Simulation summary

According to DFT (LDA), tetragonal In₄Cu₂Fe (I4/mmm, tetragonal) (remark: not the ground state; doubtful: the run may have ended in a false, metastable or unconverged electronic or spin state) has a magnetic moment per atom of 0.0 μ_B/atom.

According to DFT-PBEsol, trigonal Al₆As₅Sb (P3m1, trigonal) has a lowest Γ-point phonon frequency excluding acoustic modes (imaginary reported as negative) of 38.82 cm⁻¹.

At the mTASK level, orthorhombic VMgO₃ (Cmcm, orthorhombic) shows a magnetic moment per atom of 0.2 μ_B/atom.

According to DFT (r2SCAN), tetragonal WCaO₄ (I4₁/a, tetragonal) ((001)-plane biaxial strain: +1.5%) has a strain along the (001) plane normal of -1.028 %.

At the rev-vdW-DF2 level, tetragonal Ag₂Cs₃I (P4/mmm, tetragonal) shows a calculated band-gap energy of 0.3 eV.

At the hybrid DFT (HSE06) level, tetragonal Al₂Ru (I4/mmm, tetragonal) (-2.25% uniaxial deformation along [110]) shows a strain energy Es of 7.342 meV per atom and a longitudinal stress in uniaxial tension (+) or compression (−) of -7.731 GPa.

According to DFT (LDA), cubic NbAu₃Te₄ (P-43m, cubic) ((110)-plane biaxial strain: -1%) has a calculated smallest valence-to-conduction band gap at the same k-point of 1.226 eV.

At the PBEsol+D3(BJ) level, B4PAs2Sb (Pmm2) (-0.5% biaxial strain in the (100) plane) shows a mean atomic volume of 14 Å^3/atom.

According to r²SCAN+D3(BJ)-ATM, rhombohedral InSc₂O (R-3m, rhombohedral) has a resistivity–mean free path product in the basal plane of 14.42 10⁻¹⁶ Ω m² and a product of resistivity and electron mean free path along the c direction of 64.90 10⁻¹⁶ Ω m².

At the PET-OMat-S (machine-learned potential) level, orthorhombic Mg₅SSe₄ (Immm, orthorhombic) shows a compression modulus of 63 GPa.

At the DFT (r2SCAN) level, tetragonal SnSi₅ (I-4m2, tetragonal) (pressure: 4.5 GPa) shows a cell length a of 3.908 angstrom, a lattice parameter c of 16.67 angstrom, a ρ of 3.381 g/cm3, a mean NN distance of 2.369 angstrom, a minimum first-shell distance around Si of 2.338 angstrom and a maximum first-shell bond length around silicon of 2.511 angstrom.

At the DFT (LDA) level, CuInSiS4 (I-4) (+0.5% biaxial strain in the (001) plane) shows a calculated smallest valence-to-conduction band gap at the same k-point of 1.415 eV.

At the r²SCAN+D3(BJ)-ATM level, trigonal ZnAuLaSb₂ (P3m1, trigonal) shows a mean atomic volume of 27 Å^3/atom.

At the hybrid DFT (HSE06) level, zinc-blende MgSe (F-43m) (+0.75% biaxial strain in the (111) plane) shows a calculated smallest valence-to-conduction band gap at the same k-point of 3.542 eV, a strain energy Es of 0.786 meV per atom and a direction-averaged in-plane stress σip (positive for tension) of 0.677 GPa. Measurements on unstrained MgSe (zincblende, F-43m) find a band gap of 4.0 eV.

According to LDA (VWN), rhombohedral AuBa₂As (R-3m, rhombohedral) has an electron band mass of 0.25 m_0.

At the DFT-PBEsol level, hexagonal SrSb (P6₃/mmc, hexagonal) shows a compression modulus of 36 GPa.